Simulation summary

1. monoclinic HfO2 (P21/c), N on O's site next to N on O's site, charge +2, at a 3-fold site of O, C1 symmetry, atom: one of the defect's two N, with 1 N and 3 Hf as neighbours: r2SCAN meta-GGA (remark: the ground state's spin is unsure) largest wavenumber from the one-atom partial Hessian (rest of the lattice frozen) 1034 1/cm, ν̃_E (intermediate-stiffness axis, all other atoms fixed) 505 1/cm, lowest principal Einstein frequency of the atom with the rest of the lattice held fixed 418 1/cm
2. silicon, substitutional nitrogen dopant paired with the fluorine interstitial, charge 0, C1 but nearly Cs symmetry, atom: the defect's F, with 1 Si as neighbours: r2SCAN meta-GGA largest wavenumber from the one-atom partial Hessian (rest of the lattice frozen) 697 1/cm, ν̃_E (intermediate-stiffness axis, all other atoms fixed) 117 1/cm, lowest principal Einstein frequency of the atom with the rest of the lattice held fixed 105 1/cm
3. α-quartz SiO2 (P3221), C on Si's site next to F on O's site, charge 0, C1 symmetry, atom: the defect's C, with 3 O as neighbours: r2SCAN meta-GGA largest wavenumber from the one-atom partial Hessian (rest of the lattice frozen) 1026 1/cm, ν̃_E (intermediate-stiffness axis, all other atoms fixed) 967 1/cm, lowest principal Einstein frequency of the atom with the rest of the lattice held fixed 746 1/cm
4. cubic diamond (carbon), carbon interstitial paired with a carbon interstitial, charge +1, C2h symmetry, atom: one of the defect's two C, with 3 C as neighbours: r2SCAN meta-GGA (remark: the defect has a further local mode, which wasn't calculated) largest wavenumber from the one-atom partial Hessian (rest of the lattice frozen) 1616 1/cm, ν̃_E (intermediate-stiffness axis, all other atoms fixed) 1356 1/cm, lowest principal Einstein frequency of the atom with the rest of the lattice held fixed 652 1/cm
5. 4H-SiC (P63mc), F on C's site next to a vacancy of C, 4H polytype, charge +1, Cs symmetry, atom: the defect's F, with 1 Si as neighbours: PBEsol at r2SCAN's lattice largest wavenumber from the one-atom partial Hessian (rest of the lattice frozen) 558 1/cm
6. β-silicon nitride (P63/m, #176), oxygen interstitial, charge 0, Cs symmetry, atom: the defect's O, with 1 N and 1 Si as neighbours: RPBE at r2SCAN's lattice largest wavenumber from the one-atom partial Hessian (rest of the lattice frozen) 621 1/cm
7. alpha-Al2O3 (R-3c), Be on Al's site, charge +1, C1 but nearly C3 symmetry, atom: the defect's Be, with 3 O as neighbours: r2SCAN meta-GGA largest wavenumber from the one-atom partial Hessian (rest of the lattice frozen) 790 1/cm, ν̃_E (intermediate-stiffness axis, all other atoms fixed) 762 1/cm, lowest principal Einstein frequency of the atom with the rest of the lattice held fixed 399 1/cm
8. β-gallium oxide, substitutional beryllium impurity at the gallium site paired with the hydrogen interstitial, charge +1, at a 4-fold site of Ga, C1 symmetry, atom: the defect's H, with 1 O as neighbours: r2SCAN meta-GGA (remark: a nearby empty level may soften the modes too much) largest wavenumber from the one-atom partial Hessian (rest of the lattice frozen) 3546 1/cm, ν̃_E (intermediate-stiffness axis, all other atoms fixed) 967 1/cm, lowest principal Einstein frequency of the atom with the rest of the lattice held fixed 581 1/cm
9. tungstenite (tungsten disulfide) (P63/mmc, #194), substitutional chlorine impurity at the sulfur site paired with a substitutional nitrogen impurity at the sulfur site, 2H polytype, at the measured lattice, charge 0, C3v symmetry, atom: the defect's N, with 3 W as neighbours: r2SCAN meta-GGA largest wavenumber from the one-atom partial Hessian (rest of the lattice frozen) 620 1/cm, ν̃_E (intermediate-stiffness axis, all other atoms fixed) 614 1/cm, lowest principal Einstein frequency of the atom with the rest of the lattice held fixed 558 1/cm
10. monoclinic zirconia (P21/c, #14), carbon interstitial, charge +2, C1 symmetry, atom: the defect's C, with 2 O and 2 Zr as neighbours: r2SCAN meta-GGA largest wavenumber from the one-atom partial Hessian (rest of the lattice frozen) 1072 1/cm, ν̃_E (intermediate-stiffness axis, all other atoms fixed) 983 1/cm, lowest principal Einstein frequency of the atom with the rest of the lattice held fixed 553 1/cm